Calculated properties

Within r2SCAN+rVV10, K$_3$Tl$_3$SnBr$_8$ (#166) is found to have an EFG V$_{zz}$ (Sn) of 0.185 ×10²¹ V/m² and an asymmetry parameter η of the Sn EFG tensor of 0.00.

SrPd$_2$Sn$_2$ (#12) was studied in DFT-r2SCAN, where its EFG V$_{zz}$ (Sr) equals -5.51 ×10²¹ V/m², its asymmetry parameter η of the Sr EFG tensor equals 0.33, its unsigned quadrupole coupling constant (QCC) of Sr equals 40.7 MHz, its highest Sr NQR frequency equals 6.72 MHz, its EFG V$_{zz}$ (Pd) equals 5.62 ×10²¹ V/m² and its asymmetry parameter η of the Pd EFG tensor equals 0.86.

ScZnInSn (#47) was studied in DFT-r2SCAN, where its EFG V$_{zz}$ (Sc) equals 0.21 ×10²¹ V/m², its asymmetry parameter η of the Sc EFG tensor equals 0.10, its unsigned quadrupole coupling constant (QCC) of Sc equals 1.14 MHz, its highest Sc NQR frequency equals 0.243 MHz, its EFG V$_{zz}$ (Zn) equals 2.46 ×10²¹ V/m² and its asymmetry parameter η of the Zn EFG tensor equals 0.72.

Within r2SCAN+rVV10, (NHXeSF$_5$)(AsF$_6$) (#2) is found to have an EFG V$_{zz}$ (Xe) of 181 ×10²¹ V/m², an asymmetry parameter η of the Xe EFG tensor of 0.06, an unsigned quadrupole coupling constant (QCC) of Xe of 498 MHz, a highest Xe NQR frequency of 249 MHz, an EFG V$_{zz}$ (S) of -4.83 ×10²¹ V/m² and an asymmetry parameter η of the S EFG tensor of 0.11.

Pb$_2$AcUS$_6$ (#146) was studied in r2SCAN+rVV10, where its EFG V$_{zz}$ (Ac) equals 12.6 ×10²¹ V/m² and its asymmetry parameter η of the Ac EFG tensor equals 0.00.

Within r2SCAN+rVV10, K$_2$NaLiTe$_2$ (#72) is found to have an EFG V$_{zz}$ (K) of 0.72 ×10²¹ V/m², an asymmetry parameter η of the K EFG tensor of 0.25, an unsigned quadrupole coupling constant (QCC) of K of 1.05 MHz, a highest K NQR frequency of 0.528 MHz, an EFG V$_{zz}$ (Na) of -0.31 ×10²¹ V/m² and an asymmetry parameter η of the Na EFG tensor of 0.68.

C$_6$H$_8$N$_3$O$_9$PPb (#2) was studied in r2SCAN+rVV10, where its EFG V$_{zz}$ (Pb) equals -19.4 ×10²¹ V/m², its asymmetry parameter η of the Pb EFG tensor equals 0.16, its EFG V$_{zz}$ (P) equals 2.75 ×10²¹ V/m² and its asymmetry parameter η of the P EFG tensor equals 0.33.

InSnCl3 (R3c) was studied in r2SCAN+rVV10, where its EFG V$_{zz}$ (In) equals -2.86 ×10²¹ V/m², its asymmetry parameter η of the In EFG tensor equals 0.00, its unsigned quadrupole coupling constant (QCC) of In equals 53.4 MHz, its highest In NQR frequency equals 8.89 MHz, its EFG V$_{zz}$ (Sn) equals -12.7 ×10²¹ V/m² and its asymmetry parameter η of the Sn EFG tensor equals 0.00.

eakerite (Ca$_2$Al$_2$SnSi$_6$O$_{18}$(OH)$_2$·2H$_2$O) was studied in DFT-r2SCAN, where its EFG V$_{zz}$ (Ca) equals -2.03 ×10²¹ V/m², its asymmetry parameter η of the Ca EFG tensor equals 0.40, its unsigned quadrupole coupling constant (QCC) of Ca equals 2.00 MHz, its highest Ca NQR frequency equals 0.422 MHz, its EFG V$_{zz}$ (Al) equals -0.91 ×10²¹ V/m² and its asymmetry parameter η of the Al EFG tensor equals 0.60.

Y$_3$Ag$_2$Zn$_2$ (#12) was studied in DFT-r2SCAN, where its EFG V$_{zz}$ (Ag) equals 1.98 ×10²¹ V/m², its asymmetry parameter η of the Ag EFG tensor equals 0.75, its EFG V$_{zz}$ (Zn) equals 1.97 ×10²¹ V/m², its asymmetry parameter η of the Zn EFG tensor equals 0.74, its unsigned quadrupole coupling constant (QCC) of Zn equals 5.80 MHz and its highest Zn NQR frequency equals 1.60 MHz.

Within DFT-r2SCAN, Ba$_3$Al$_2$Sn$_3$ (#63) is found to have an EFG V$_{zz}$ (Al) of 0.57 ×10²¹ V/m², an asymmetry parameter η of the Al EFG tensor of 0.01, an unsigned quadrupole coupling constant (QCC) of Al of 2.02 MHz and a highest Al NQR frequency of 0.607 MHz.

Within DFT-r2SCAN, BaNiSn$_3$ (#107) is found to have an EFG V$_{zz}$ (Ba) of 1.84 ×10²¹ V/m², an asymmetry parameter η of the Ba EFG tensor of 0.00, an unsigned quadrupole coupling constant (QCC) of Ba of 10.5 MHz, a highest Ba NQR frequency of 5.25 MHz, an EFG V$_{zz}$ (Ni) of -1.92 ×10²¹ V/m² and an asymmetry parameter η of the Ni EFG tensor of 0.00.

Y$_2$Pt$_2$Si (#15) was studied in DFT-r2SCAN, where its EFG V$_{zz}$ (Y) equals 5.41 ×10²¹ V/m², its asymmetry parameter η of the Y EFG tensor equals 0.93, its EFG V$_{zz}$ (Si) equals 0.79 ×10²¹ V/m² and its asymmetry parameter η of the Si EFG tensor equals 0.46.

CoCs2LiO4 (Fddd, #70) was studied in r2SCAN+U, where its EFG V$_{zz}$ (Cs) equals 7.99 ×10²¹ V/m², its asymmetry parameter η of the Cs EFG tensor equals 0.66, its unsigned quadrupole coupling constant (QCC) of Cs equals 0.663 MHz, its highest Cs NQR frequency equals 0.135 MHz, its EFG V$_{zz}$ (Li) equals 0.121 ×10²¹ V/m² and its asymmetry parameter η of the Li EFG tensor equals 0.69.

SrAlF$_6$ (#166) was studied in DFT-r2SCAN, where its EFG V$_{zz}$ (Sr) equals 4.97 ×10²¹ V/m², its asymmetry parameter η of the Sr EFG tensor equals 0.00, its unsigned quadrupole coupling constant (QCC) of Sr equals 36.7 MHz, its highest Sr NQR frequency equals 6.11 MHz, its EFG V$_{zz}$ (Al) equals -0.43 ×10²¹ V/m² and its asymmetry parameter η of the Al EFG tensor equals 0.00.

Within DFT-r2SCAN, BaSrSiO$_4$ (#19) is found to have an EFG V$_{zz}$ (Ba) of -6.88 ×10²¹ V/m², an asymmetry parameter η of the Ba EFG tensor of 0.84, an unsigned quadrupole coupling constant (QCC) of Ba of 39.2 MHz, a highest Ba NQR frequency of 21.8 MHz, an EFG V$_{zz}$ (Sr) of 4.85 ×10²¹ V/m² and an asymmetry parameter η of the Sr EFG tensor of 0.40.

Within DFT-r2SCAN, Ra$_3$Al$_2$Ge$_2$ (#71) is found to have an EFG V$_{zz}$ (Al) of -1.03 ×10²¹ V/m², an asymmetry parameter η of the Al EFG tensor of 0.41, an unsigned quadrupole coupling constant (QCC) of Al of 3.64 MHz, a highest Al NQR frequency of 1.06 MHz, an EFG V$_{zz}$ (Ge) of 2.45 ×10²¹ V/m² and an asymmetry parameter η of the Ge EFG tensor of 0.58.

Within DFT-r2SCAN, Rb$_2$AgNbO$_4$ (#82) is found to have an EFG V$_{zz}$ (Ag) of 13.7 ×10²¹ V/m², an asymmetry parameter η of the Ag EFG tensor of 0.00, an EFG V$_{zz}$ (Nb) of 0.63 ×10²¹ V/m², an asymmetry parameter η of the Nb EFG tensor of 0.00, an unsigned quadrupole coupling constant (QCC) of Nb of 4.85 MHz and a highest Nb NQR frequency of 0.808 MHz.

Within DFT-r2SCAN, InGa$_4$Sn (#191) is found to have an EFG V$_{zz}$ (In) of 1.75 ×10²¹ V/m², an asymmetry parameter η of the In EFG tensor of 0.00, an unsigned quadrupole coupling constant (QCC) of In of 32.6 MHz, a highest In NQR frequency of 5.43 MHz, an EFG V$_{zz}$ (Ga) of 9.19 ×10²¹ V/m² and an asymmetry parameter η of the Ga EFG tensor of 0.00.

Within r2SCAN+rVV10, C13H12N4O (P-1) is found to have an EFG V$_{zz}$ (O) of -15.2 ×10²¹ V/m², an asymmetry parameter η of the O EFG tensor of 0.13, an unsigned quadrupole coupling constant (QCC) of O of 9.41 MHz and a highest O NQR frequency of 2.81 MHz.

Tl3Bi2CrSe6 (C2/m) was studied in r2SCAN+rVV10, where its EFG V$_{zz}$ (Bi) equals 3.17 ×10²¹ V/m², its asymmetry parameter η of the Bi EFG tensor equals 0.32, its unsigned quadrupole coupling constant (QCC) of Bi equals 32.4 MHz, its highest Bi NQR frequency equals 5.35 MHz, its EFG V$_{zz}$ (Cr) equals 1.20 ×10²¹ V/m² and its asymmetry parameter η of the Cr EFG tensor equals 0.10.

Within r2SCAN+rVV10, Ag$_3$At$_2$Cl (#44) is found to have an EFG V$_{zz}$ (At) of -29.8 ×10²¹ V/m², an asymmetry parameter η of the At EFG tensor of 0.06, an EFG V$_{zz}$ (Cl) of -4.30 ×10²¹ V/m², an asymmetry parameter η of the Cl EFG tensor of 0.16, an unsigned quadrupole coupling constant (QCC) of Cl of 8.50 MHz and a highest Cl NQR frequency of 4.27 MHz.

CdErNi4 (F-43m, #216) was studied in DFT-r2SCAN, where its EFG V$_{zz}$ (Er) equals 0.00 ×10²¹ V/m², its EFG V$_{zz}$ (Ni) equals -1.73 ×10²¹ V/m², its asymmetry parameter η of the Ni EFG tensor equals 0.00, its unsigned quadrupole coupling constant (QCC) of Ni equals 6.79 MHz, its highest Ni NQR frequency equals 3.40 MHz and its EFG V$_{zz}$ (Cd) equals 0.00 ×10²¹ V/m².

Cs$_2$AgAlCl$_6$ (#164) was studied in r2SCAN+rVV10, where its EFG V$_{zz}$ (Cs) equals 5.29 ×10²¹ V/m², its asymmetry parameter η of the Cs EFG tensor equals 0.00, its unsigned quadrupole coupling constant (QCC) of Cs equals 0.438 MHz, its highest Cs NQR frequency equals 0.094 MHz, its EFG V$_{zz}$ (Ag) equals -3.00 ×10²¹ V/m² and its asymmetry parameter η of the Ag EFG tensor equals 0.00.